## Nb₃CuN (Pm3̄m), same cell size and shape as Nb₃AuN
PBEsol+DMFT results
long-time d-shell moment in the paramagnet (maximum over sites): 0.142 μ_B
maximum instantaneous local moment of a d shell: 1.727 μ_B
quasiparticle mass enhancement factor m*/mb: 1.139

## Ag₂PbCl₄ (C2/m)
WC results
volume: 26.4 Å³/atom

## PbRe₂O₆ (P3̄1m)
DFT (PBEsol) results
remark: doubtful
lowest ω_opt(Γ) (< 0 if imaginary): 70.24 cm-1

## ScNi4Al (Cmmm)
HSE03 results
remark: without LO-TO splitting
maximum zone-center phonon frequency (no LO-TO splitting): 441 cm-1

## K₄Na₂AsBi (P6̄m2)
DFT-LDA results
volume: 33.0 Å³/atom

## ordered Ba₂Sn₀.₅Si₀.₅S₄ (Pm)
r2SCAN+rVV10 results
computed min. direct gap: 2.790 eV

## Cd2Hg2ZnS5 (R3m), +1.5% biaxial strain in the (0001) plane
DFT (PBEsol) results
volume: 24.2 Å³/atom

## Pt₇Ni (Fm3̄m)
rMS-RPBEl results
ΔHf: -0.05 eV/atom

## TaMoAuPt (Pmmm)
PET-OMat-S (machine-learned potential) results
GH: 88.57 GPa
E_VRH: 234.3 GPa
Poisson's ratio (Voigt–Reuss–Hill average): 0.323
polycrystalline longitudinal sound velocity: 4.465 km/s
S-wave velocity of the polycrystalline material: 2.285 km/s
Debye temperature from elastic wave velocities: 300.1 K

## Ti3STe5 (P3m1)
SCAN+rVV10 results
average DOS within approximately ±0.2 eV of the Fermi level: 0.423 states/eV per atom

## CdAl2S4 (R-3m), on the lattice of MgAl2S4
vdW-DF3-opt2 results
lowest ω_opt(Γ) (< 0 if imaginary): 42.34 cm-1

## SnAs₃ (Pmm2)
RPA@r2SCAN results
remark: doubtful: it includes the strain energy of another functional's geometry
ΔHf: 0.03 eV/atom

## BaMg₂O₃ (Immm), under biaxial strain of +0.8% in the (100) plane
DFT (r2SCAN) results
remark: without LO-TO splitting
maximum zone-center phonon frequency (no LO-TO splitting): 519 cm-1

## Nb4N5 (I4/m), -1.6% biaxial strain in the (001) plane
PBEsol+DMFT results
computed bandgap: 0.00 eV

## Co₂SbAsO₂ (P2₁)
PBEsol+U results
harmonic mean of the directional hole effective masses: 0.796 m_e

## Ca4Ru (Pm-3m)
HISS results
computed bandgap: 0.00 eV